Simulation summary

| formula | space group | method | remark | formation energy per atom [eV/atom] |
|---|---|---|---|---|
| monoclinic PdNi | C2/m, monoclinic | DFT (LDA) | doubtful: it includes the strain energy of another functional's geometry | 0.06 |
| orthorhombic PdPtSeTe | Pmm2, orthorhombic | DFT (LDA) | doubtful: it includes the strain energy of another functional's geometry | -0.15 |
| trigonal Cs$_2$HfVBr$_6$ | P-3m1, trigonal | PET-OMat-S (machine-learned potential) | - | -1.38 |
| rhombohedral Rb$_2$ZnSeSO$_6$ | R-3m, rhombohedral | DFT-PBE | - | -1.33 |
| orthorhombic Sr$_2$HfTiO$_6$ | Pmm2, orthorhombic | DFT-PBE | - | -3.26 |
| tetragonal ordered W$_{0.5}$Mo$_{0.5}$Se$_3$ | P4mm, tetragonal | DFT-PBE | - | 0.10 |
| monoclinic TaWCN | Cm, monoclinic | SCAN | doubtful: it includes the strain energy of another functional's geometry | -0.62 |
| LiCoMnF6 | P321 | PBE+U | - | -2.73 |